Computed values

According to HSE03, ilmenite-type MnGeO3 [R-3] has a magnetization M of 0.0 μB per atom. According to DFT (PBE), Ti3VO8 [C2/m, no. 12] (+5.4% shear strain between [010] and [100]) has a magnetization M of 0.1 μB per atom. At the DFT (r2SCAN) level, KFeTi2O6 [P4/mmm] shows a magnetization M of 0.5 μB per atom. At the rSCAN level, CoNiCu2 [P3m1, no. 156] (-3% biaxial strain in the (0001) plane) shows a magnetization M of 0.6 μB per atom.